| formula | space group | theory | result |
|---|---|---|---|
| C7H14ClN10NdO6 | P-1 | r2SCAN+rVV10 | O–H nearest-neighbor distance 0.98 Å; N–H nearest-neighbor distance 1.01 Å; C–H nearest-neighbor distance 1.09 Å; C–O nearest-neighbor distance 1.25 Å; shortest N–N bond length 1.28 Å; C–N nearest-neighbor distance 1.33 Å |
| Rb2CaSi4O10 | P-1 | r2SCAN | average Bader charge of Rb 0.89 e; average Bader charge of Ca 1.63 e; average Bader charge of Si 3.33 e; average Bader charge of O -1.67 e |
| Cs3Nb2OCl10 | I4/mmm | r2SCAN+rVV10 | average Bader charge of Cs 0.89 e; average Bader charge of Nb 2.44 e; average Bader charge of O -1.05 e; average Bader charge of Cl -0.65 e |
| Rb2Sr(CO3)2 | R-3m | r2SCAN | average Bader volume per Rb atom 24.6 Å^3; average Bader volume per Sr atom 17.2 Å^3; average Bader volume per C atom 3.5 Å^3; average Bader volume per O atom 16.8 Å^3 |